Computed values

When 2H-SiC [P63mc] is calculated with r2SCAN, the hydrogenic donor ionization energy E$_{D}$ is 52.2 meV, the donor Bohr radius is 13.7 Å and the static relative permittivity ε$_{r}$ screening a point charge is 10.0.
When trigonal Ga$_{4}$Sc$_{2}$O$_{9}$ [P$\bar{3}$c1] is calculated with r2SCAN, the hydrogenic donor ionization energy E$_{D}$ is 25.82 meV, the donor Bohr radius is 17.0 Å and the static relative permittivity ε$_{r}$ screening a point charge is 16.2.
When monoclinic MgLaSrSbO$_{6}$ [Pc] is calculated with r2SCAN, the hydrogenic donor ionization energy E$_{D}$ is 38.2 meV, the donor Bohr radius is 10.5 Å and the static relative permittivity ε$_{r}$ screening a point charge is 17.9.
When orthorhombic GaIn$_{5}$Zn$_{6}$As$_{6}$Te$_{6}$ [Pmm2] is calculated with r2SCAN+rVV10, the hydrogenic donor ionization energy E$_{D}$ is 5.4 meV, the donor Bohr radius is 104.5 Å and the static relative permittivity ε$_{r}$ screening a point charge is 12.7.
When orthorhombic BeCd$_{3}$O$_{4}$ [Pnma] is calculated with r2SCAN, the hydrogenic donor ionization energy E$_{D}$ is 28.9 meV, the donor Bohr radius is 23.1 Å and the static relative permittivity ε$_{r}$ screening a point charge is 10.7.
We ran r2SCAN on CsAg2I3 [P21] and found that its hydrogenic donor ionization energy E$_{D}$ is 71.2 meV, its donor Bohr radius is 12.2 Å and its static relative permittivity ε$_{r}$ screening a point charge is 9.3.
We ran r2SCAN+rVV10 on cubic CdTe$_{2}$ [Pa$\bar{3}$] and found that its hydrogenic donor ionization energy E$_{D}$ is 10.1 meV, its donor Bohr radius is 33.8 Å and its static relative permittivity ε$_{r}$ screening a point charge is 21.0.
When Ba2Zr2SeS5 [Pmc21] is calculated with r2SCAN+rVV10, the hydrogenic donor ionization energy E$_{D}$ is 1.8 meV, the donor Bohr radius is 71.5 Å and the static relative permittivity ε$_{r}$ screening a point charge is 56.2.
When monoclinic MgAg$_{2}$SiSe$_{3}$S [Cm] is calculated with r2SCAN, the hydrogenic donor ionization energy E$_{D}$ is 39.2 meV, the donor Bohr radius is 21.8 Å and the static relative permittivity ε$_{r}$ screening a point charge is 8.4.
When monoclinic Hg$_{2}$Mg$_{2}$TeSe$_{3}$ [C2] is calculated with r2SCAN+rVV10, the hydrogenic donor ionization energy E$_{D}$ is 11.7 meV, the donor Bohr radius is 47.5 Å and the static relative permittivity ε$_{r}$ screening a point charge is 13.0.
When chalcopyrite AlInAs$_{2}$ [I$\bar{4}$2d] is calculated with r2SCAN, the hydrogenic donor ionization energy E$_{D}$ is 7.5 meV, the donor Bohr radius is 77.1 Å and the static relative permittivity ε$_{r}$ screening a point charge is 12.4.
When CaSiAs2 [I-42d] is calculated with r2SCAN, the hydrogenic donor ionization energy E$_{D}$ is 16.4 meV, the donor Bohr radius is 20.2 Å and the static relative permittivity ε$_{r}$ screening a point charge is 22.0.
We ran r2SCAN+rVV10 on trigonal MgSrTe$_{2}$ [P$\bar{3}$m1] and found that its hydrogenic donor ionization energy E$_{D}$ is 44.8 meV, its donor Bohr radius is 11.0 Å and its static relative permittivity ε$_{r}$ screening a point charge is 14.1.
We ran r2SCAN+rVV10 on cubic BiBaRbTeO$_{6}$ [F$\bar{4}$3m] and found that its hydrogenic donor ionization energy E$_{D}$ is 6.4 meV, its donor Bohr radius is 38.7 Å and its static relative permittivity ε$_{r}$ screening a point charge is 29.4.
We ran r2SCAN+rVV10 on tetragonal Zn$_{4}$CdHg$_{3}$Se$_{8}$ [P$\bar{4}$] and found that its hydrogenic donor ionization energy E$_{D}$ is 4.6 meV, its donor Bohr radius is 112.1 Å and its static relative permittivity ε$_{r}$ screening a point charge is 14.0.
When monoclinic Ga$_{3}$ZnHgAs$_{3}$Se$_{2}$ [Cm] is calculated with r2SCAN+rVV10, the hydrogenic donor ionization energy E$_{D}$ is 3.9 meV, the donor Bohr radius is 130.6 Å and the static relative permittivity ε$_{r}$ screening a point charge is 14.2.